Task: estimate the DFT (r2SCAN) result for K2NbSbO6 (Fm-3m).
Answer: energy of formation -2.3 eV/atom

Experiment gives BaTiO3 (P4mm) a formation enthalpy of -1659.8 kJ/mol (298 K).
Q: What does DFT (r2SCAN) give for BaTiO3 (P4/mbm)?
A: The energy of formation is -3.4 eV/atom.

Task: estimate the r2SCAN+rVV10 result for Bi₂Cs₂Sn (Ibam).
Answer: energy of formation -0.4 eV/atom

Task: estimate the DFT (r2SCAN) result for La₄Pd₁₂Sb (Im3̄m) (NSP calculation).
Answer: energy of formation -0.9 eV/atom

Q: What does DFT (r2SCAN) give for LiNaO₄W (Cmcm)?
A: The energy of formation is -2.3 eV/atom.

Q: What does DFT (r2SCAN) give for NbBeH (Cmcm)?
A: The energy of formation is -0.4 eV/atom.

Q: What does r2SCAN+rVV10 give for H₄K₂Pd (I4/mmm)?
A: The energy of formation is -0.3 eV/atom.

Task: estimate the r2SCAN+rVV10 result for AsBH₄ (Amm2).
Answer: energy of formation 0.0 eV/atom

As measured, F2Mn (P42/mnm) has a formation enthalpy of -803 kJ/mol (298 K).
Task: estimate the r2SCAN+U result for F₂Mn (P4₂/nmc).
Answer: energy of formation -2.9 eV/atom

Task: estimate the DFT (r2SCAN) result for Li4TiGeO6 (C2/m).
Answer: energy of formation -2.5 eV/atom

Task: estimate the DFT (r2SCAN) result for B₅C₂N₅ (P3m1).
Answer: energy of formation -1.0 eV/atom

Task: estimate the DFT (r2SCAN) result for Cs2SnP2 (Ibam).
Answer: energy of formation -0.5 eV/atom

Task: estimate the r2SCAN+rVV10 result for In₅S₈Sn₃Ta₄ (P3m1).
Answer: energy of formation -0.8 eV/atom

Task: estimate the r2SCAN+rVV10 result for HgIn₃Sb₃Te (R3m).
Answer: energy of formation -0.2 eV/atom

Task: estimate the DFT (r2SCAN) result for GePtSr (I4₁md).
Answer: energy of formation -0.9 eV/atom

Task: estimate the DFT-PBEsol result for CaLi (Pm3̄m).
Answer: energy of formation 0.0 eV/atom

Task: estimate the r2SCAN+rVV10 result for GeI₆LaNa (P312).
Answer: energy of formation -1.2 eV/atom

Task: estimate the DFT (r2SCAN) result for AgCs₃O (R3̄).
Answer: energy of formation -0.6 eV/atom

Task: estimate the DFT (r2SCAN) result for CaGeHg (P6₃/mmc).
Answer: energy of formation -0.5 eV/atom

Q: What does DFT-PBE give for Li2Rh (P6/mmm)?
A: The energy of formation is -0.1 eV/atom.

Task: estimate the r2SCAN+rVV10 result for Cs2Cl3 (P42/mnm).
Answer: energy of formation -1.8 eV/atom

Task: estimate the DFT (r2SCAN) result for Ca₂IOsSi (R3m).
Answer: energy of formation -0.9 eV/atom

Q: What does r2SCAN+rVV10 give for BO₄P (P2₁/c)?
A: The energy of formation is -2.5 eV/atom.

Q: What does hybrid DFT (HSE06) give for HgLi₂SnTe₄ (I4̄)?
A: The energy of formation is -0.6 eV/atom.

Q: What does DFT-PBE give for LiBeH2(BH4) (P1)?
A: The energy of formation is -0.2 eV/atom.

Task: estimate the vdW-DF-cx result for HLiRh (P4/mmm).
Answer: energy of formation -0.2 eV/atom

Q: What does DFT (r2SCAN) give for IrPa₃ (Cmcm)?
A: The energy of formation is -0.4 eV/atom.

Task: estimate the hybrid DFT (HSE06) result for BMgO₄Sb (Pnma).
Answer: energy of formation -2.1 eV/atom

As measured, RbOH(H2O) (phase not stated) has a formation enthalpy of -177.8 kcal/mol (298 K).
Task: estimate the DFT (r2SCAN) result for RbOH·H₂O (Cm).
Answer: energy of formation -1.3 eV/atom

Task: estimate the DFT (r2SCAN) result for CKO₆Re (I4̄).
Answer: energy of formation -1.8 eV/atom

Q: What does r2SCAN+D4 give for PtPo2 (P-3m1)?
A: The energy of formation is -0.3 eV/atom.

Experiment gives (As2O5)3(H2O)5 (phase not stated) a formation enthalpy of -1007.5 kcal/mol (298 K).
Q: What does HSE06+D3 give for As₃H₅O₁₀ (P1̄)?
A: The energy of formation is -1.1 eV/atom.